Calculations on an Al–F defect pair (AlSi–FO) in sinoite (disilicon dinitride oxide) (charge 0, C1 symmetry, atom: the defect's Al, with 3 N and 1 F as neighbours) with RPBE at r2SCAN's lattice yield an Einstein frequency along the stiffest axis (all other atoms fixed) of 568 cm^-1.

Calculations on V_O with 2 added F near the a-La<sub>2</sub>O<sub>3</sub>/a-SiO<sub>2</sub> interface (1.8 Å into the amorphous La2O3 from interface 1) with HISS (remark: one site in one model; includes a wider rearrangement of the stack; involves a charge at which the stack's own anions bond to each other; the same calculation in HSE06 missed its lab check) yield a thermodynamic charge-state transition energy (+2/0) measured from the valence band top of amorphous La<sub>2</sub>O<sub>3</sub> of 2.10 eV.

Calculations on the band of the scissor of CH2 bonded to C and N (mixed with the antisymmetric deformation of CH3 bonded to C; 2 modes per cell) at the reacting site after the step O-H* + SiMe3(NEt2) → O-SiMe2(NEt2)* + CH4 on α-cristobalite SiO2(101) with 4.9 single silanols per nm² (1.6 nm² cell) with DFT-PBEsol (remark: such values missed their lab check in r2SCAN+rVV10; the product may have lower forms) yield an intensity-weighted mean harmonic frequency of 1433 cm^-1.

Calculations on an In dangling bond (back-bonded to two P and one O) near the HfO<sub>2</sub>/In-terminated InP(001) interface (0.9 Å into the InP from interface 2, the lower cation-terminated (001) face of InP against HfO2, total charge 0, reaction: among the atoms of In• + HF, a step that breaks F-H and forms In-H and Hf-F) with DFT (r2SCAN) (remark: one path at one site in one model; a more direct path may be much lower; an end point may not be fully relaxed; only H's modes are counted; not checked against measurements) yield a ΔZPE of the forward barrier for H of -0.163 eV, a ΔZPE of the forward barrier for D of -0.115 eV, a zero-point vibrational energy correction to the reverse activation barrier, ordinary hydrogen (¹H) of -0.030 eV, a zero-point energy correction to the reverse barrier for deuterium of -0.021 eV, a ZPE correction to ΔE<sub>rxn</sub> with ordinary hydrogen (protium) of -0.133 eV and a ZPE(final state) − ZPE(initial state), D isotope of -0.094 eV.

Calculations on the adsorbed product of the step O-H* + TiCl4 → O-TiCl3* + HCl on hydroxylated β-Ga2O3(010), with 5.8 terminal OH and 5.8 bridging OH per nm² (coverage 0.73 per nm²) with r2SCAN on r2SCAN+rVV10 geometries (remark: the product may have lower forms) yield a vacuum level (VL) shift due to the adsorbate, referenced to the adsorbate-free surface of 0.61 eV.

With binary-encounter-Bethe (BEB) theory on Hartree-Fock orbitals with an ωB97M-V threshold, we obtain for gaseous InMeF(dmp) (name: (3-dimethylaminopropyl)fluoro(methyl)indium) (remark: this method missed its lab check) a maximum total electron ionization cross section σ<sub>max</sub> of 22.2 Å².

With r2SCAN+rVV10, we obtain for the etch reaction SrF2(s) + 2 pyridine(g) → SrF2(py)2(g) (py = pyridine) of bulk SrF<sub>2</sub> crystal [Fm-3m] an overall ΔE per removed atom of 2.82 eV.

With r2SCAN + an RPA correction, we obtain for the C-for-Si substitution at the Σ5 (210)[001] symmetric tilt boundary in diamond-cubic Si (charge 0, one solute atom per 0.99 nm²) (remark: not checked against measurements; the RPA isn't converged) a ΔE<sub>seg</sub> for the most stable segregation site, bulk Si substitutional reference (negative = attractive) of -0.43 eV.

Calculations on the aqueous-phase hydrolysis of the Si-O linkage by water in the Si(OSiH<sub>3</sub>)F<sub>2</sub>-OSiH<sub>3</sub> cluster representing SiO<sub>2</sub> (2 further explicit waters, in pure water, associative path) with ωB97M-V/SMD//B3LYP-D4 (remark: this method missed its lab check) yield an electronic energy of the reactant complex relative to the isolated reactants of -30.1 kJ/mol, an electronic energy of the first transition state (Si-O bond formation) relative to the separated reactants of -21.0 kJ/mol, a ΔE<sub>elec</sub> of the first intermediate (adduct) vs. separated reactants of -34.1 kJ/mol, an electronic energy of the hydrogen-transfer transition state (TS2) referenced to the infinitely separated reactants of -10.5 kJ/mol, an electronic energy of the second reaction intermediate (adduct) measured from the reactants at infinite separation of -30.3 kJ/mol and a TS3 electronic energy (H transfer, vs. free reactants) of -17.3 kJ/mol.

Calculations on diffusive transport of sulfur in the bulk of ruthenium with RPBE (remark: the same calculation in r2SCAN missed its lab check) yield a substitutional S energy relative to the most stable S site there of 0.00 eV, a relative energy of the substitutional S–vacancy pair on Ru sites, referenced to the most stable S state there of 1.69 eV and a relative energy of the S interstitial or interstitialcy, referenced to the most stable S state there of 1.91 eV.

Calculations on a freestanding (101)-oriented tetragonal HfO<sub>2</sub> (P42/nmc) thin film with a thickness of 6 cation layers (indexed on a 3.6 × 3.6 × 5.2 Å cell, bare, doped with 2 Sc for Hf and 1 O vacancy per 45 Å² cell, dopants in the outermost cation layer) with r2SCAN+rVV10 (remark: not checked against measurements; includes the doped film's leaving its phase) yield an average bond-vector distortion on doping, cation layer 1 counted from the dopant side of 0.49 angstrom, an average bond-vector distortion on doping, cation layer 2 counted from the dopant side of 0.48 angstrom, an average bond-vector distortion on doping, cation layer 3 counted from the dopant side of 0.49 angstrom, an average bond-vector distortion on doping, cation layer 4 counted from the dopant side of 0.49 angstrom, an average bond-vector distortion on doping, cation layer 5 counted from the dopant side of 0.50 angstrom and an average bond-vector distortion on doping, cation layer 6 counted from the dopant side of 0.48 angstrom.

With DFT (r2SCAN), we obtain for N on O's site with added H near the interface of amorphous Al2O3 on β-Ga2O3(-201) (1.1 Å into the β-Ga2O3 from interface 1) (remark: one site in one model; a metastable level in HSE06; the passivant doesn't stay bonded at the defect; its depth differs with its charge; the same calculation in HSE06 missed its lab check) an E(+1/0) − E<sub>V</sub>(β-Ga<sub>2</sub>O<sub>3</sub>) of 0.34 eV.

Calculations on a Ta–vacancy defect pair (TaZr–VO) in monoclinic zirconia (charge 0, spin 1/2, on the O site with 4 Zr at a mean 2.21 Å, about C1 symmetry, nucleus: Zr with 7 O at 2.04 to 2.27 Å, 3.58 Å from the atom with the most spin) with r2SCAN on HSE06 geometries (remark: hardly checked against measurements for such a metal; the isotropic part lacks core polarization; in a test radical the isotropic part was over 25% off the all-electron value) yield an axial hyperfine parameter b of ⁹¹Zr (defined by A∥ = a + 2b) of 0.43 MHz.

With rev-vdW-DF2, we obtain for adsorbed SiH<sub>3</sub> on the silicon-terminated (10-12) surface of NbSi<sub>2</sub> already bearing 7.8 CH<sub>3</sub> per square nanometer (1.53 nm² cell) (remark: this method missed its lab check on clean surfaces; the surface itself rearranges; the layer rearranges into a higher form than its reference, and a lower one may exist; may include a further rebuilding of the surface) a ΔE<sub>form</sub> (ref. SiH<sub>4</sub>(g) and H<sub>2</sub>(g)) of -0.39 eV and a change in adsorbate binding energy from the clean surface (positive = weakened, negative = strengthened) of 0.52 eV.

Calculations on a Ca atom occupying a Si lattice site (CaSi) in 4H-silicon carbide (4H polytype, charge -1, spin 1/2, on the quasi-cubic site of Si, about Cs symmetry, nucleus: Si with 4 C at 1.86 to 1.90 Å, 1.86 Å from the atom with the most spin, mean of 3 alike) with DD-PBE0 on HSE06 geometries yield a Voronoi atomic spin population ρ of 0.004 electrons.

With TASK on r2SCAN+rVV10 geometries, we obtain for the TiN/AlN/TiN stack in short circuit ((0001)-oriented wurtzite film, Ti-terminated (111) electrodes) (8 cation planes thick, rock-salt TiN strained to fit the film, abrupt single-domain model, with 2/3 N added for each outermost cation at its top interface, at the bottom electrode) (remark: the same calculation in r2SCAN+rVV10 missed its lab check; an electrode reconstructed; includes any change in the interface's bonding) an electron barrier with polarization pointing away from the electrode minus that with it pointing toward the electrode of -0.60 eV.

Calculations on the reaction Hf(cyclo[CCHCHCHCH])Cl3* → HfCl3* + cyclo[CCHCHCHCH]* on Si-terminated HfSi(210) (axes b < c < a) with harmonic transition-state theory on rev-vdW-DF2 (remark: this method missed its lab check on barriers; the saddle has no imaginary mode on a rigid slab) yield a log10 of the reverse rate constant in s⁻¹ at 300 °C, per site at unit coverages of 8.8.

With DFT (r2SCAN), we obtain for an O vacancy near the interface of HfO2/SiO2 on Si(001) (3.6 Å into the amorphous HfO2 from interface 3, the second interface of SiO2 with HfO2, at a site bonded to 3 Hf) (remark: one site in one model; not converged with the cell's size; a lower structure may be missing; the same calculation in HSE06 missed its lab check) an effective correlation energy U (negative for negative-U behavior), charge state +1 of 0.02 eV.

Calculations on TiAl [P4/mmm] (L10 structure, in uniaxial strain normal to (100), lateral lattice held) with DFT (r2SCAN) (remark: not checked against measurements; run without spin, though a magnetic state lies lower at the highest stress; in r2SCAN an instability sets in before the peak) yield an ideal strength under uniaxial strain (first maximum of the true stress) of 24.9 GPa, an engineering tensile strain at peak stress of 27 % and an ideal strength σ<sub>max</sub> normalised to the longitudinal elastic modulus of 0.132.

With HSE06 on r2SCAN geometries, we obtain for indium oxide (In<sub>2</sub>O<sub>3</sub>) [Ia-3] (bixbyite-type structure, in shear on (011) along [11-1], other stresses relaxed) (remark: on a coarse k-mesh that may miss the band edges) a band-gap energy at the highest point of the r2SCAN stress–strain curve of 2.05 eV.

Calculations on the inward O diffusion step at the Ti<sub>5</sub>Si<sub>3</sub>(0001) surface terminated by Si and Ti (2.1 O atoms/nm², from its most stable site on the surface to that up to 2.15 Å deep) with BEEF-vdW + harmonic transition-state theory on rescaled rev-vdW-DF2 geometries and vibrations (remark: not checked against measurements) yield a decadic logarithm of the 200 °C rate coefficient in s⁻¹ of -0.4, a decadic logarithm of the 300 °C rate coefficient in s⁻¹ of 1.9 and a decadic logarithm of the 400 °C rate coefficient in s⁻¹ of 3.5.

Calculations on gaseous GaBr3(thf) (name: tribromo(tetrahydrofuran)gallium) with G0W0@ωB97X-D3(BJ)//ωB97X-D3(BJ) (remark: not checked against measurements) yield an electron binding energy of occupied level 26, numbered downward from the highest with degenerate levels taken together of 33.5 eV.

Calculations on an O atom (bonded to 1 In, 1 Ga and 1 Zn; 3.13 Å from the defect) at an O vacancy holding two H (charge +2; as one H on metal and a hydroxyl; the missing O was bonded to 2 In, 1 Ga and 1 Zn; nearest metals Zn at 2.0 Å, In at 2.2 Å, In at 2.3 Å, Ga at 2.5 Å and In at 3.4 Å) in amorphous InGaZnO_x (In/Ga/Zn molar ratio 1/2/1) with DFT (r2SCAN) (remark: such values missed their lab check; a learned potential made the glass) yield a ¹⁷O QCC (C_Q) of 2.78 MHz and an asymmetry parameter of the nuclear quadrupole interaction of 0.07.

With DFT (r2SCAN), we obtain for In on Ta's site in amorphous Ta75Si25 (mean over sites) (remark: a learned potential made the glass) a Q<sub>B</sub>(In) of -0.28 e, a volume enclosed by the zero-flux surfaces around In of 18.2 Å3, a magnetic moment per In atom of 0 Bohr magnetons and a d<sub>min</sub>(In–X), X = any neighbouring atom of 2.59 angstrom.